formula & space group & case & method & κL along c at 300 K (HSE06, phonon BTE) [W/m-K] & measured \\
\hline
rhombohedral LuBiS3 & R3c, rhombohedral & temperature: 300 & HSE06 & 2.17 & - \\
cubic AgAl5S8 & F-43m, cubic & temperature: 300 & HSE06 & 3.23 & - \\
monoclinic GaSiO3 & P2_1, monoclinic & temperature: 300 & HSE06 & 3.06 & - \\
chalcopyrite silver aluminum telluride & - & temperature: 300 & HSE06 & 1.88 & - \\
orthorhombic Ca3MgSe4 & Cmmm, orthorhombic & temperature: 300 & HSE06 & 5.19 & - \\
tetragonal SrTi4O9 & P4/n, tetragonal & temperature: 300 & HSE06 & 2.66 & - \\
hexagonal CaSc4Si3O13 & P6_3, hexagonal & temperature: 300 & HSE06 & 4.77 & - \\
α-rhodium(III) oxide & - & temperature: 300 & HSE06 & 86.10 & - \\
orthorhombic Pb3GeO8 & Immm, orthorhombic & temperature: 300 & HSE06 & 7.55 & - \\
wolframite-type ScNbO4 & P2/c & temperature: 300 & HSE06 & 10.81 & - \\
hexagonal YHS & P-6m2, hexagonal & temperature: 300 & HSE06 & 23.85 & - \\
tetragonal Mg2CdZnO4 & I-42m, tetragonal & temperature: 300 & HSE06 & 16.68 & - \\
cubic Ba2HfTiO6 & Fm-3m, cubic & temperature: 300 & HSE06 & 6.58 & - \\
orthorhombic CsNaTiO3 & Cmcm, orthorhombic & temperature: 300 & HSE06 & 6.42 & - \\
monoclinic ZnZrNb2O8 & C2/c, monoclinic & temperature: 300, grain: 20 & HSE06 & 4.31 & - \\
orthorhombic Pb2PtO6 & Pnnm, orthorhombic & temperature: 300 & HSE06 & 13.62 & - \\
Ba3Hf2O7 & I4/mmm & temperature: 300 & HSE06 & 2.22 & - \\
orthorhombic MgZn2Te3 & Imm2, orthorhombic & temperature: 300 & HSE06 & 13.06 & - \\
monoclinic InGa2AlO6 & Cm, monoclinic & temperature: 300 & HSE06 & 10.90 & - \\
calcium magnesium orthosilicate olivine & - & temperature: 300 & HSE06 & 6.69 & thermal conductivity 3.19 W/(m K) (monticellite, 298 K) \\
LiNbO3-type zinc metastannate & R3c, rhombohedral & temperature: 300 & HSE06 & 8.33 & - \\
tetragonal Cd2SnSiAs4 & I-4, tetragonal & temperature: 300 & HSE06 & 6.56 & - \\
wolframite InTaO4 & P2/c & temperature: 300 & HSE06 & 15.33 & - \\
trigonal Sr2SCl2 & P-3m1, trigonal & temperature: 300 & HSE06+D3 & 1.85 & - \\